Calculated properties

We ran HSEsol on Cd1 Si1 Te4 Zn1 [I-4, No. 82] and found that its calculated smallest direct gap is 1.97 eV, its density ρ is 5.63 g/cm³ and its E_compound − E_competing phases is 4 meV/atom.